{"compound": "beta-ZnMoO4", "system": "vanadium substituting for Zn, substitution level 1/4", "method": "r2SCAN", "unit-cell edge length a [angstrom]": 4.655, "b lattice parameter [angstrom]": 5.706, "c lattice constant [angstrom]": 4.895, "avg. dopant–NN distance (6 neighbors) [angstrom]": 2.032, "change in average atomic volume [%]": -0.557}